DFT results

cubic RhAl (rhodium aluminide) (Pm3̄m), Mg at the Rh position, rich limits set by the pure elements or spontaneous vacancies, ignoring other compounds; PBEsol on r2SCAN geometries (remark: not checked against measurements); solution energy (Rh-rich, Mg from bulk Mg) 2.82 eV; solution energy (Al-rich, Mg from bulk Mg) 0.88 eV
GeS₂ glass, reaction S-S + HCl → S-Cl + H-S of one molecule with one S-S bond, at one 2.05 Å bond picked for a low transition state, with the attacked S bonded to 1 S and 1 Ge, and the leaving S to 1 S and 1 Ge at an angle of 100° to the bond; r2SCAN+rVV10 (remark: barely checked against measurements; a learned potential made the glass; probably about 0.2 eV too low, to judge by coupled cluster on molecules; the highest of 2 saddles; the attacked bond doesn't fully break); transition-state energy (relative to the free gas and the empty glass) 1.37 eV; activation barrier (from the molecule's lowest state beside the bond) 1.55 eV
cubic Al₃Sc (scandium trialuminide) (Pm3̄m), vacancy-mediated migration of Bi, on Al's site, paired with a vacancy of Al; PBEsol on r2SCAN geometries (remark: not checked against measurements); solute-vacancy binding energy (positive if they attract) 0.57 eV
adsorbate-free Ru(0001), band of the skeletal bend at Co bonded to six C and three Ru (mixed with the skeletal bend at Ru bonded to C, O and 9 Ru; one mode per cell) at the reacting site after the step CoCp(CO)2 → Co(C5H5)(CO)* + CO*, 1.0 nm² cell; rev-vdW-DF2 (remark: such values missed their lab check in r2SCAN+rVV10; the product may have lower forms); harmonic wavenumber 449 cm-1
Sc single atom + V_Se(top) in free-standing GaSe monolayer; rev-vdW-DF2 on r2SCAN+rVV10 geometries (remark: the same calculation in r2SCAN+rVV10 missed its lab check; may not be converged); energy relative to the free atom (at the transition state for passing through) -2.81 eV; energy relative to an adatom on the pristine sheet (at the transition state for passing through) -0.25 eV
bare Si₀.₅Ge₀.₅(100) in the p(2×2) buckled-dimer reconstruction, etch step CH3F(g) → CH3 (on 1 Ge) + F (on 1 Si) (CH3F breaking its C-F bond), 1.22 nm² cell; HSE06-D3(BJ)//r2SCAN+rVV10 (remark: its k-points omit Γ, so the gap may be too wide; one random arrangement of the alloy); calculated gap of the thin slab with its surface states (before the step) 0.92 eV; highest occupied level of the slab (before the step, relative to vacuum) -5.42 eV; lowest unoccupied level of the slab (before the step, relative to vacuum) -4.51 eV; calculated gap of the thin slab with its surface states (at the transition state) 0.94 eV; calculated gap of the thin slab with its surface states (with the products adsorbed) 0.81 eV
dissociation of adsorbed Ni(CH₂CHCH₂)₂ into adsorbed Ni(CH₂CHCH₂) and CH₂CHCH₂ on the Ni/Si-terminated NiSi(111) surface bearing 5.2 Cl atoms per nm², 1.16 nm² cell; r2SCAN+rVV10//rev-vdW-DF2 (remark: the same calculation in rev-vdW-DF2 missed its lab check on clean surfaces' barriers; the layer rearranges into a higher form than its reference, and a lower one may exist; the search may have missed a lower arrangement of the layer; it binds differently on the clean surface); energy of the transition state less that on the clean surface, both relative to the gas 1.15 eV
aqueous Si-F hydrolysis on post-halogen-etch Si (Si(SiH₃)₃-F cluster) with H₃O⁺ as the acid, 4 further explicit waters, etchant at 1 mol/L, associative path; ωB97M-V/SMD//B3LYP-D4 (remark: this method missed its lab check; no saddle was found, so a constrained structure stands in for it; probably too high, as the hydronium must stay beside the bond); electronic energy of the first transition state relative to the separated reactants (Si-O forms) 19.4 kJ/mol
grain-boundary diffusion of Ge along the Σ11 (113)[11̄0] symmetric tilt boundary of fcc Ir; DFT-PBEsol (remark: the same calculation in r2SCAN missed its lab check); segregation energy from its most stable site in bulk Ir (negative if bound) -0.58 eV
sapphire (aluminium oxide), Sn at the Al position, net spin 0 μB at charge +1 and 1 μB at charge 0; DFT-r2SCAN (remark: one charge is never the lowest (negative U); such barriers missed their lab check, and real ones can be far lower); Marcus capture barrier (electron capture at charge +1) 0.01 eV; classical capture barrier from the configuration-coordinate curves (hole capture at charge 0) 2.26 eV; Marcus capture barrier (hole capture at charge 0) 1.67 eV
shorted metal-insulator-metal capacitor with CoAl(110) electrodes and a wurtzite AlN(0001) dielectric, 8 cation planes thick, CsCl-type CoAl strained to fit the film, abrupt single-domain model, polarized from bottom to top, with one N vacancy in the outermost layer at the bottom interface, one per 42 Å², neutral cell; r2SCAN+rVV10 (remark: not checked against measurements); distance from the emptied site to the nearest N (after relaxation) 2.87 Å; distance from the emptied site to the nearest Co (after relaxation) 1.66 Å; distance from the emptied site to the nearest Al (after relaxation) 1.73 Å
bare Ag(111) substrate, ordered monolayer of the carboxylic acid C11H5F17O2 (R-COOH → RCOO* + ½ H2, R = 1H,1H,2H,2H-perfluorodecyl), 2.32 molecules per nm², 1 per cell; r2SCAN+rVV10 on rev-vdW-DF2 geometries (remark: not checked against measurements); reaction energy per molecule (from the uncoated surface and the gas, negative if favourable) -1.27 eV; work function of the uncoated surface 4.53 eV
SnO₂ (rutile, P4₂/mnm, clean (110) surface), ligand transfer O* + TiF4 → O-TiF3* + F*, which hands F to a top Sn atom (originally bonded to 5 O), 1.29 nm² cell; rev-vdW-DF2//r2SCAN+rVV10 (remark: not checked against measurements; sensitive to the slab's thickness); adsorption energy before reaction (negative if bound) -1.70 eV; reaction energy (from the separated reactants to the product) -1.57 eV
monoclinic zirconium oxide (P2₁/c), O-Ti pair (Oᵢ–Ti_Zr), charge +1, spin 1/2, about C1 symmetry, nucleus: Ti with 7 O at 1.87 to 2.35 Å, part of the defect, 2.98 Å from the atom with the most spin; DFT-HSE06 (remark: transition-metal guests' couplings missed their lab check); principal ⁴⁷Ti hyperfine value (smallest in size) 0.58 MHz; principal ⁴⁷Ti hyperfine value (middle in size) 0.68 MHz; principal ⁴⁷Ti hyperfine value (largest in size) 0.93 MHz; core-polarization part of the isotropic ⁴⁷Ti hyperfine coupling -0.37 MHz
amorphous In-Ga-Zn oxide (In:Ga:Zn = 1:2:1), H atom (of a hydroxyl; nearest O at 0.969 and 1.99 Å; its O has Ga at 1.96 Å (which has 5 O), Zn at 2.06 Å (3 O)) at interstitial H (charge -1; as a hydroxyl; nearest metals Zn at 2.5 Å, Ga at 2.5 Å, Ga at 2.6 Å, Zn at 2.9 Å and Ga at 3.1 Å); HSE06 on r2SCAN geometries (remark: such values missed their lab check, which had only other elements; a learned potential made the glass; it may ionize in a larger cell; metals trap two of the electrons, and in HSE06 such forms are almost never as stable as charge +1; includes a lasting rearrangement of the glass); quadrupole coupling C_Q of ²H 0.283 MHz; field-gradient asymmetry η 0.02
Zn diffusion along the Σ9 (221)[1-10] symmetric tilt grain boundary in fcc Rh; DFT-PBEsol (remark: the same calculation in r2SCAN missed its lab check); segregation energy from its most stable site in bulk Rh (negative if bound) -0.12 eV